formula & space group & theory & formation energy [eV/atom] \\
\hline
Ba7HgTe6 & C2/m & DFT (PBE) & -1.6 \\